crystal & symmetry & case & functional & result \\
\hline
Ga3Al3AsP5 & P1 & at 1 GPa & GLLB-SC & hole effective mass m$_{h}$* harmonically averaged over directions 0.300 m_e \\
monoclinic ZrO2 & P21/c & +0.8% biaxial strain in the (100) plane & PBE & longest Zr bond length in the first coordination shell 2.327 Å; out-of-plane strain normal to (100) -0.595 % \\